## α-cristobalite SiO2(101) with 4.9 single silanols per nm², reaction O-Ni(acac)* + H2 → O-NiH* + Hacac (co-reactant's ligand exchange; following O-H* + Ni(acac)2 → O-Ni(acac)* + Hacac; the grafted Ni is bonded to one O and one OH of the surface), 1.63 nm² cell
RPBE//r2SCAN+rVV10 results
remark: r2SCAN+rVV10 missed its lab check on barriers
activation energy from the adsorbed state: 1.36 eV
transition state energy with respect to the isolated reactants: 1.47 eV
reverse activation barrier measured from the adsorbed final state: 0.28 eV
overall kinetic barrier for reaction and desorption (largest cumulative climb between any state and a later one): 1.47 eV